Computed values

| crystal | space group | theory | compression modulus [GPa] |
|---|---|---|---|
| ordered Mg0.5Zn0.5Se | Cmmm, No. 65 | GGA-PBEsol | 51 |